{"formula": "rhombohedral ordered Sc0.5Al0.5N", "sg": "R3m", "xc": "WC", "computed energy band gap [eV]": 2.95}
{"formula": "rhombohedral ordered GaAs0.8Sb0.2", "sg": "R3m", "case": "at 1.5 GPa", "xc": "r2SCAN", "relative volume change [%]": -2.113}
{"formula": "hexagonal Hf1 P1 Rh1", "sg": "P-62m", "xc": "PBEsol", "bulk modulus B [GPa]": 220}
{"formula": "monoclinic Pb6 Se5 Te1", "sg": "C2/m", "xc": "BLYP", "average volume per atom [Å³ per atom]": 33.1}
{"formula": "orthorhombic Cd1 Cu2 S2 Se2 Sn1", "sg": "Fmm2", "xc": "r2SCAN", "lowest Γ-point phonon frequency excluding acoustic modes (imaginary reported as negative) [cm^-1]": 52.35}
{"formula": "trigonal Al3 As1 P2", "sg": "P3m1", "case": "at 2 GPa", "xc": "r2SCAN", "relative volume change [%]": -2.198}
{"formula": "BaCdO2", "sg": "R-3m", "xc": "SevenNet-l3i5 (machine-learned potential)", "lowest Γ-point phonon frequency excluding acoustic modes (imaginary reported as negative) [cm^-1]": 67.28}
{"formula": "tetragonal Ga1 Ge1 Nb2 Sb2", "sg": "P-4m2", "xc": "mBEEF", "average volume per atom [Å³ per atom]": 18.5}
{"formula": "monoclinic Co1 Fe2 Ta2 V1", "sg": "C2/m", "xc": "PBEsol", "DOS within ~0.4 eV of EF [states/eV per atom]": 1.186, "near-EF spin polarization [%]": -3.96, "isotropic shear modulus μ (Hill approximation) [GPa]": 112.0, "Hill-averaged Young's modulus [GPa]": 293.3, "max. Γ phonon freq. (computed cell) [cm^-1]": 345.8, "largest atomic spin magnetic moment [μB]": 0.410}
{"formula": "trigonal Cl6 Na1 Rb1 Te1", "sg": "P312", "case": "-3.6% uniaxial strain along [1-100], other dimensions held", "xc": "r2SCAN", "computed energy band gap [eV]": 3.37}
{"formula": "CuInSn", "sg": "P4/nmm", "xc": "BEEF-vdW", "lowest Γ-point phonon frequency excluding acoustic modes (imaginary reported as negative) [cm^-1]": 54.25}
{"formula": "orthorhombic Mo1 Nb2 Ti1", "sg": "Cmm2", "case": "on the lattice of Nb2WMo", "xc": "rev-vdW-DF2", "DOS within ~0.2 eV of EF [states/eV per atom]": 1.310, "average Fermi velocity [10⁵ m/s]": 3.431}
{"formula": "monoclinic Bi1 In2 La1 S4", "sg": "P2/m", "xc": "PBEsol", "formation enthalpy [eV/atom]": -0.89}
{"formula": "cubic H1 Na3 O4 Se1", "sg": "P-43m", "xc": "SG4", "electron band mass [m₀]": 0.96}
{"formula": "rhombohedral Bi1 Mg2 O6 Sb1", "sg": "R-3", "xc": "r2SCAN", "unit-cell edge length a [Å]": 5.280, "cell parameter along the c axis [Å]": 16.35, "crystal density [g/cm³]": 5.997, "mean NN distance [Å]": 2.042}
{"formula": "rhombohedral Ba3 Bi2 Ca3 H3 Sb1", "sg": "R32", "case": "at 8 GPa", "xc": "HSE06", "average volume per atom [Å³ per atom]": 24.5}